First-principles data

HSE12 gives a nanosheet of HfVS2Se2 a largest single-site spin moment (m_max) of 1.625 μB.
MS0 gives a neutral vacant Sr site (23-fold site) in Sr3VSi2O8 (space group P-3m1) (42-atom cell) (remark: doubtful: the cell's symmetry or starting geometry may have kept it from a lower structure) a largest single-site spin moment (m_max) of 2.128 μB.
HSE06 predicts that MoGaO4(110) surface (space group I41md) (6.9 Å film) has a largest single-site spin moment (m_max) of 0.787 μB.
r²SCAN gives the (001) surface of BiMnO3 (space group Pnma) (10.8 Å film) a largest single-site spin moment (m_max) of 3.466 μB.